First-principles data

Pb3SnS4 in Amm2, orthorhombic, +1.6% (001) biaxial strain by r2SCAN+rVV10 -> minimum optical phonon frequency ω_min at the Γ point (imaginary modes negative) -74.06 cm-1
Ba2V3O9 in P21, monoclinic by BEEF-vdW -> largest local spin magnetic moment μ_spin 0.936 Bohr magnetons
CdMgZnS3 in Cc by PET-OMAD-S (machine-learned potential) -> formation enthalpy -0.95 eV atom⁻¹
magnesium germanium nitride (MgGeN2) in Cm, monoclinic by DFT-LDA (remark: doubtful) -> mh* (harmonic average over directions) 1.368 m_0
B11 TiAg in P4/nmm, +2.4% uniaxial strain along [110], other dimensions held by EAM (force field) -> minimum optical phonon frequency ω_min at the Γ point (imaginary modes negative) 75.19 cm-1
cubic manganese hexafluorozirconate by HSE06+BSE -> binding energy of the first direct exciton 1.853 eV, refractive index at 589 nm including excitonic effects 1.442
BaSrAuSb in F-43m by PET-OMAD-S (machine-learned potential) -> polycrystalline longitudinal elastic wave velocity vl 2.964 km/s, speed of sound (shear waves, polycrystal) 1.615 km/s, θD from the mean sound velocity 170.0 K
Ca2CdIBr5 in Cm by SevenNet-l3i5+D3(BJ) (machine-learned potential) -> bulk modulus K 15 GPa
V2W in C2/m, monoclinic by HSE06 hybrid DFT -> calculated band gap Eg 0.00 eV
Zr2TaNbO8F2 in P2, monoclinic by SevenNet-l3i5 (machine-learned potential) -> speed of sound (shear waves, polycrystal) 3.263 km/s, θD from the mean sound velocity 453.0 K
La3O4Br in P4/mmm by SG4 -> volume per atom 19.4 Å^3/atom
Rb3TlSi2Se6 in P1, triclinic by SG4 (remark: doubtful: it includes the strain energy of another functional's geometry) -> formation enthalpy -0.81 eV atom⁻¹
InSbS3 in Cmc21 by PET-OMat-S+D3(BJ) (machine-learned potential) -> minimum optical phonon frequency ω_min at the Γ point (imaginary modes negative) 34.80 cm-1
Sr2PbSiCl2 in C2/c, monoclinic by r2SCAN meta-GGA (remark: doubtful: the cell and its end members may not have kept one structure) -> alloy formation enthalpy from the Immm parent compounds Sr3SiCl2 and Pb3SiCl2 -181.7 meV per atom
Ga2Al3P2Sb3 in R3m, rhombohedral, at p = 1.5 GPa by r2SCAN meta-GGA -> volume per atom 24.9 Å^3/atom
Y2OH4 in R-3m by HSE06 hybrid DFT (remark: without LO-TO splitting) -> highest phonon wavenumber at q = 0 (without LO–TO splitting) 1509 cm-1